DFT results

compound & space group & case & method & remark & change in total cell magnetization due to one vacancy [μ_B] \\
\hline
Ag3SbSe4 & I-42m & neutral Ag vacancy & r²SCAN+rVV10 & - & 0.00 \\
MnZrO3 & R3c & neutral O vacancy defect & r²SCAN+U & - & 0.00 \\
CaMg2N2 & P-3m1 & neutral Mg vacancy defect & r²SCAN & - & 1.82 \\
Cr2SiO4 & Fddd & neutral O vacancy & r²SCAN & - & 0.00 \\
Li2SnN2 & P-3m1 & neutral N vacancy defect & r²SCAN+rVV10 & - & 1 \\
Cd2B2O5 & P-1 & neutral O vacancy & r²SCAN & - & 0.00 \\
Ca2Pt2Pb & C2/c & neutral Pt vacancy & r²SCAN & - & 0.00 \\
orthorhombic ZnSnN2 & Pna2_1 & neutral N vacancy defect & r²SCAN & - & 0.00 \\
HfTi2C3 & Immm & neutral C vacancy & r²SCAN & - & 0.00 \\
Sc5AsTe5 & C2/m & neutral Te vacancy defect & r²SCAN+rVV10 & - & 1.3 \\
Ca2Hf7O16 & R-3 & neutral O vacancy defect & r²SCAN & - & 0.00 \\
MgZnO2 & P3m1 & neutral Zn vacancy defect & r²SCAN+rVV10 & - & 2 \\
Dy2Au3Ga5 & Ibam & neutral Ga vacancy defect & r²SCAN & 4f moments left out & 0.00 \\
ScTi4N6 & C2/m & neutral N vacancy defect & r²SCAN & - & 0.00 \\
YMn7O12 & Im-3 & neutral O vacancy & r²SCAN & - & 2 \\
Mo6AlGe & P-4m2 & neutral Mo vacancy & r²SCAN & - & 0.00 \\